Simulation summary

Compound, Case, Functional, Remark, VBM depth below vacuum [eV]
HfSSe, "sheet, +2% biaxial strain in its plane", PBEsol, -, 5.86
BiSbSeTe2, nanosheet, WC, doubtful, 5.21
MoS2, "sheet, +1.6% biaxial strain in its plane", HSE06, -, 6.35
HfTiS6, "nanosheet, under an in-plane biaxial strain of -1%", r2SCAN, doubtful, 5.94